DFT results

## BiAs3Se6 (P21/m), (010) surface, 7.7 Å film
hybrid DFT (HSE06) results
electron affinity (EA): 4.49 eV